Computed values

* PtCu [I41/amd], (001) face, slab thickness = 20.9 Å: r2SCAN+SOC surface energy per unit area 2.01 J/m2
* BaSrPbV2O8 [R3m]: r2SCAN meta-GGA (remark: doubtful) hole effective mass (harmonic mean over directions) 2.402 m_0
* FrPbF3 [R3c], Bi_{Pb}, 1 of 6 replaced: r2SCAN meta-GGA unit cell dimension a 6.936 Å, unit-cell edge length c 16.27 Å, average of the 6 shortest interatomic distances from the doping site 2.413 Å, atomic volume change ΔΩ/Ω0 -0.318 %
* Hf2TiS4Se2, Se_{S}^0 (next to 2 Hf and 1 Ti) in a sheet, 27 atoms/cell: DFT-LDA valence band maximum below the vacuum level 5.92 eV